DFT results

AuCuIn$_{4}$ (space group P4/mmm, no. 123), neutral vacant gold site, 24-atom simulation cell
functional: r²SCAN
N(E) within ~0.4 eV of E$_{F}$: 0.341 states/eV per atom

Nb$_{2}$W$_{2}$STe$_{7}$ (space group P3m1, no. 156), neutral niobium-on-tungsten antisite (next to 3 S and 3 Te), 36-atom simulation cell
functional: r2SCAN+SOC
N(E) within ~0.4 eV of E$_{F}$: 0.527 states/eV per atom

NbSn$_{3}$S$_{7}$Se (space group P3m1, no. 156), bismuth-on-tin substitution (site 3 of 3), sublattice concentration 1/9
functional: LDA
N(E) within ~0.4 eV of E$_{F}$: 0.238 states/eV per atom

wurtzite BeSe (space group P6$_{3}$mc, no. 186)
functional: TASK
onset of the high-absorption region (α ≥ 10/μm): 6.211 eV
589 nm reflectivity: 15.04 %
optical constant n at 589 nm: 2.267
Im(ñ) at 589 nm: 0.000
optical constant n at 193 nm: 3.708
Im(ñ) at 193 nm: 0.365

K2IrBr6 (space group C2/m), (001) surface, 17.8 Å film
functional: PBEsol
work function Φ: 5.7 eV

ScCu6Si2 (space group P4/mmm), neutral Si vacancy, 36-atom cell, from the pure elements
functional: SevenNet-0 (machine-learned potential)
remark: doubtful: it relaxed to a cell whose proportions differ from the given one's by over 8%
energy of formation: 1.0 eV

PdS (space group P6$_{3}$/mmc, no. 194)
functional: BLYP
N(E) within ~0.2 eV of E$_{F}$: 0.512 states/eV per atom
mean carrier speed at the Fermi energy: 3.489 10⁵ m/s

SnSb$_{2}$Te$_{4}$ (space group R-3m, no. 166), mercury-on-antimony substitution, sublattice concentration 1/8
functional: rMS-RPBEl
remark: doubtful: it includes the strain energy of another functional's geometry
substitutional energy: 0.3 eV

Fe$_{6}$GaGe (space group P-6m2, no. 187), neutral vacant iron site (site 2 of 2), 24-atom simulation cell
functional: HISS
remark: doubtful: the cells may be in different spin or electronic states, so their differences needn't come from the stated change
N(E) within ~0.4 eV of E$_{F}$: 0.291 states/eV per atom
spin polarisation near the Fermi level: -21.85 %
total spin magnetic moment of the cell: 46.88 μB
maximum local spin moment: 3.010 μB

Sc$_{4}$Sb$_{2}$PS (space group P2/m, no. 10), neutral antimony-on-sulfur antisite, 32-atom simulation cell
functional: PBEsol
N(E) within ~0.4 eV of E$_{F}$: 0.347 states/eV per atom

Zr$_{2}$TiSn (space group P4/mmm, no. 123), neutral titanium-on-tin antisite, 32-atom cell, μ$_{i}$ = μ$_{i}$(pure element)
functional: PBEsol
energy of formation: 1.6 eV

(10-10) IrCo$_{4}$Pt surface (space group P-3m1, no. 164), film thickness 4.5 Å
functional: r²SCAN
N(E) within ~0.2 eV of E$_{F}$: 0.856 states/eV per atom
spin polarisation near the Fermi level: -51.54 %
maximum local spin moment: 2.168 μB

(10-10) SrNiCu$_{2}$ surface (space group R-3m, no. 166), film thickness 7.1 Å
functional: SCAN+rVV10
calculated band gap: 0.0 eV

(110) Hg2CuTi-type Mn$_{2}$CoGe surface, film thickness 8.0 Å
functional: r²SCAN
calculated band gap: 0.0 eV

foordite (SnNb$_{2}$O$_{6}$), (001)-oriented surface, film thickness 5.6 Å
functional: HSE06
remark: doubtful: the cells may differ in a second way, such as a distortion that only some of them made, so their differences needn't come from the stated change
ionization energy: 7.7 eV

Ta$_{5}$VMo$_{4}$ (space group P4/mmm, no. 123)
functional: MACE-MPA-0 (machine-learned potential)
ΔE$_{f}$: -0.2 eV per atom